First-principles data

Compound & Symmetry & Case & Method & Remark & Result & expt. \\
\hline
cubic AlP & - & - & MACE-MPA-0+D3(BJ) (machine-learned potential) & - & bulk modulus 102 GPa & bulk modulus 95 GPa \\
MgZnSi2O6 & C2/c, No. 15 & under +1.5% shear between [100] and [010] & r2SCAN & - & electron effective mass 0.47 electron masses & - \\
K2OsCl5Br & I4mm, No. 107 & - & PBE & - & lattice constant a 7.095 Å; lattice constant c 10.16 Å; density 3.414 g/cm³; mean distance to the nearest neighbour 2.630 Å & - \\
tetragonal perovskite PbTiO3 & - & ε_biax = +2.4% in the (001) plane & PET-MAD-S 1.6 (machine-learned potential) & - & energy relative to the unstrained cell 6.650 meV/atom; mean in-plane stress, positive in tension 3.607 GPa & - \\
ScAlN2 & P4/mmm & - & PBEsol & without LO-TO splitting & highest zone-center phonon 633 cm⁻¹ & - \\
Ge9Si2C5 & Pm, No. 6 & - & PBEsol & - & lattice constant a 7.349 Å; lattice constant b 3.041 Å; lattice constant c 11.83 Å; density 4.869 g/cm³; mean distance to the nearest neighbour 1.969 Å; β of the conventional cell 96.78 ° & - \\
HfTiO4 & Pmmn, No. 59 & at 4 GPa & SevenNet-0 (machine-learned potential) & - & volume 10.4 Å³ per atom & - \\
MgCdCo4O6 & P3m1 & - & CHGNet 0.3.0 (machine-learned potential) & - & lowest optical phonon at the zone centre (negative if imaginary) 31.01 cm⁻¹ & - \\
Ca2CdZnO4 & P4/mmm, No. 123 & - & SevenNet-0 (machine-learned potential) & - & volume 13.1 Å³ per atom & - \\
K2TlCrF6 & Fm-3m, No. 225 & - & PBE & - & calculated band gap 2.27 eV & - \\
Sn3MgO4 & Amm2 & +0.8% biaxial strain in the (001) plane & PBE+D3(BJ) & - & volume 17.5 Å³ per atom & - \\
BaCaNb2O6 & P4/mmm & - & PBE & doubtful & density of states within about 0.2 eV of the Fermi level 0.259 states/eV per atom & - \\
InGaAl4P6 & C222, No. 21 & - & HSE06@PBE & - & calculated band gap 2.29 eV & - \\
Co2Pt3Si10 & I4/mmm, No. 139 & ε_biax = +1.2% in the (001) plane & PBEsol & - & density of states within about 0.4 eV of the Fermi level 0.185 states/eV per atom; energy relative to the unstrained cell 2.076 meV/atom; mean in-plane stress, positive in tension 1.843 GPa & - \\
LaYAl2O6 & I-42m, No. 121 & under uniaxial strain of -4.5% in the [001] direction & MACE-MPA-0 (machine-learned potential) & - & energy relative to the unstrained cell 20.72 meV/atom; uniaxial stress, positive in tension -14.19 GPa & - \\
Ru3ZrN4 & C2/m, No. 12 & - & r2SCAN & - & density of states within about 0.2 eV of the Fermi level 0.479 states/eV per atom & - \\